At the GGA-PBEsol level, sulfur incorporated on the carbon sublattice in rock salt ZrC (1 of 16 replaced) shows a near-Fermi-level density of states (DOS, window half-width ≈ 0.4 eV) of 0.201 states/eV per atom.
According to r²SCAN, a neutral strontium-site vacancy in SrPd₂ZnGa (I4̄m2, No. 119) (supercell of 25 atoms) has a near-Fermi-level density of states (DOS, window half-width ≈ 0.4 eV) of 0.400 states/eV per atom.
According to rVV10, bromine incorporated on the selenium sublattice (site 7 of 10) in ZrSnPt₃Se₁₀ (P3m1, No. 156) (1 of 30 replaced) has a near-Fermi-level density of states (DOS, window half-width ≈ 0.4 eV) of 0.274 states/eV per atom.
At the GGA-PBEsol level, antimony incorporated on the tin sublattice in PtPd₉Sn₂ (P4/mmm, No. 123) (1 of 8 replaced) shows a near-Fermi-level density of states (DOS, window half-width ≈ 0.4 eV) of 0.902 states/eV per atom.
At the r²SCAN-L level, As substituting for Ge (4-fold site) in Ca2Ir4InGe3 (P-4m2) (6.67% As) shows a near-Fermi-level density of states (DOS, window half-width ≈ 0.4 eV) of 0.411 states/eV per atom.
According to GGA-PBEsol, neutral hydrogen in an interstitial position in β-Hg (supercell of 32 atoms) (remark: doubtful) has a near-Fermi-level density of states (DOS, window half-width ≈ 0.4 eV) of 0.209 states/eV per atom.
According to r²SCAN, B substituting for N in ZrMo2N3 (P63/mcm) (16.7% B) has a near-Fermi-level density of states (DOS, window half-width ≈ 0.4 eV) of 0.334 states/eV per atom.
According to LDA, Sr₂AgB₂S₆ (C2/m, No. 12) has a near-Fermi-level density of states (DOS, window half-width ≈ 0.4 eV) of 0.175 states/eV per atom.
At the r²SCAN+SOC level, potassium incorporated on the barium sublattice in BaMgAu (P6̄m2, No. 187) (1 of 8 replaced) shows a near-Fermi-level density of states (DOS, window half-width ≈ 0.4 eV) of 0.656 states/eV per atom.
According to r²SCAN, Sb substituting for As in Cu3AsTe4 (Pmn21) (1 in 4) has a near-Fermi-level density of states (DOS, window half-width ≈ 0.4 eV) of 0.397 states/eV per atom.
At the vdW-DF3-opt1 level, a neutral Pd-on-Ga antisite in Pd3Cu3Ga2 (Pmmm) (32-atom cell) shows a near-Fermi-level density of states (DOS, window half-width ≈ 0.4 eV) of 0.277 states/eV per atom.
According to HSE03, silver incorporated on the magnesium sublattice in MgCuIn₄ (I4/mcm, No. 140) (1 of 4 replaced) (remark: doubtful) has a near-Fermi-level density of states (DOS, window half-width ≈ 0.4 eV) of 0.304 states/eV per atom.
According to r²SCAN, O substituting for N (site 5 of 7) in Hf3Zr3NbN7 (Cm) (1 in 21) has a near-Fermi-level density of states (DOS, window half-width ≈ 0.4 eV) of 0.325 states/eV per atom.
At the r²SCAN level, molybdenum incorporated on the tantalum sublattice in 2H-TaS₂ (1 of 8 replaced) (remark: doubtful: the cells may differ in a second way, such as a distortion that only some of them made, so their differences needn't come from the stated change) shows a near-Fermi-level density of states (DOS, window half-width ≈ 0.4 eV) of 0.556 states/eV per atom.
According to mBEEF, manganese incorporated on the tantalum sublattice in Ta₃Ir (Pm3̄n, No. 223) (1 of 24 replaced) has a near-Fermi-level density of states (DOS, window half-width ≈ 0.4 eV) of 0.570 states/eV per atom, a spin polarisation of the electronic states near the Fermi level of 7.24 %, a total magnetic moment per cell of 2.09 μ_B and a largest single-site spin moment (m_max) of 3.067 μ_B.
At the GGA-PBEsol level, Ca₂Ir₂GaAl (C2/c, No. 15) shows a near-Fermi-level density of states (DOS, window half-width ≈ 0.4 eV) of 0.404 states/eV per atom.